Calculated properties

compound; space group; system; method; result; measured
zinc-blende tin monocarbide; F-43m; at 4 GPa; PBE; "cell parameter a 5.038 Å; density 6.791 g/cm³; average nearest-neighbour interatomic distance 2.181 Å; minimum distance from C to its nearest neighbors 2.181 Å; largest C–ligand distance in the first coordination shell 2.181 Å; relative change in volume ΔV/V_0 -3.002 %"; -
ZrVS2Se2; P-3m1; -; PBE+D3(BJ); "cell parameter a 3.490 Å; c 11.37 Å; density 5.040 g/cm³; average nearest-neighbour interatomic distance 2.529 Å; minimum distance from V to its nearest neighbors 2.410 Å; largest V–ligand distance in the first coordination shell 2.410 Å"; -
ordered Sn0.1Ge0.1Si0.8C; Pm; -; PBEsol; "cell parameter a 5.444 Å; b-axis length 3.140 Å; c 13.02 Å; density 4.040 g/cm³; average nearest-neighbour interatomic distance 1.898 Å; conventional-cell β 98.02 °"; -
Cu2CoSnSe4; I-42m; +2.4% biaxial strain in the (110) plane; PBEsol; "cell parameter a 5.634 Å; c 11.30 Å; density 5.754 g/cm³; average nearest-neighbour interatomic distance 2.391 Å; minimum distance from Sn to its nearest neighbors 2.632 Å; largest Sn–ligand distance in the first coordination shell 2.663 Å"; unstrained Cu2CoSnSe4 (tetragonal, I-42m): a = 5.667 Å, density 5.66 g/cm³ (calculated from X-ray cell)
ordered GeSe0.5Te0.5; -; sheet, -2% uniaxial strain in its plane, at right angles to a shortest lattice vector; r2SCAN+rVV10; "cell parameter a 4.065 Å; b-axis length 4.264 Å; average nearest-neighbour interatomic distance 2.616 Å; separation of the outermost nuclei along the surface normal 8.756 Å; minimum distance from Te to its nearest neighbors 2.760 Å; in-plane transverse strain 0.778 %"; -
ReTiTe4; P-6m2; at 2 GPa; rev-vdW-DF2; "cell parameter a 3.638 Å; c 13.12 Å; density 8.222 g/cm³; average nearest-neighbour interatomic distance 2.729 Å; average distance from the Te site to its 3 nearest neighbors 2.729 Å"; -
ScTaO4 (scandium orthotantalate); Cmmm; -2% biaxial strain in the (100) plane; PBEsol; "cell parameter a 6.709 Å; b-axis length 6.715 Å; c 3.050 Å; density 7.008 g/cm³; average nearest-neighbour interatomic distance 1.987 Å; minimum distance from Ta to its nearest neighbors 1.959 Å"; -
Pt2NiGe2; Amm2; at 2.5 GPa; PBE; "cell parameter a 7.508 Å; b-axis length 3.430 Å; c 11.89 Å; density 12.88 g/cm³; average nearest-neighbour interatomic distance 2.489 Å; minimum distance from Ge to its nearest neighbors 2.443 Å"; -